In experiments on LiAlO2 (γ, P41212), the formation enthalpy is -1188.7 kJ/mol (298.15 K, solution calorimetry). Calculations on LiAlO2 in P63/mmc with r2SCAN yield a formation energy per atom of -2.68 eV atom⁻¹. Calculations on InNbO₄ (indium orthoniobate) in I4̄m2 with MACE-MPA-0 (machine-learned potential) yield a formation energy per atom of -2.27 eV atom⁻¹. Calculations on ScGaN2 in R-3m with PBE yield a formation energy per atom of -0.91 eV atom⁻¹. Calculations on Pt3SSe5 in P3m1 with PBE+D3(BJ) yield a formation energy per atom of -0.38 eV atom⁻¹. Calculations on WRu3N4 in P-3m1 with PBE (remark: doubtful: it includes the strain energy of another functional's geometry) yield a formation energy per atom of 0.43 eV atom⁻¹. With RPBE, we obtain for WTiO₄ in Cmmm (remark: doubtful: it includes the strain energy of another functional's geometry) a formation energy per atom of -2.21 eV atom⁻¹. Calculations on MoGa4 in Immm with WC (remark: doubtful: it includes the strain energy of another functional's geometry) yield a formation energy per atom of 0.09 eV atom⁻¹. With PBEsol, we obtain for MnFePtNi in Pmmm a formation energy per atom of -0.17 eV atom⁻¹. Calculations on RhNiCu in P3m1 with SevenNet-0 (machine-learned potential) yield a formation energy per atom of 0.05 eV atom⁻¹. With PET-OMAD-S (machine-learned potential), we obtain for 1T-niobium(IV) telluride in P3̄m1 (remark: doubtful: it includes the strain energy of another functional's geometry) a formation energy per atom of -0.43 eV atom⁻¹. With PBEsol, we obtain for W₃RuCN₃ in P3m1 a formation energy per atom of -0.09 eV atom⁻¹. With PBEsol, we obtain for BaSrZrSnO6 in P4/mmm a formation energy per atom of -2.86 eV atom⁻¹.